DFT results

Hf2VSe3Te3 (P3m1) (on the lattice of Hf2TaSe3Te3) was studied in PBEsol+DMFT, where its maximum PM-phase persistent d-shell moment equals 1.495 Bohr magnetons, its maximum instantaneous local moment of a d shell equals 2.247 Bohr magnetons and its mass enhancement factor equals 2.462.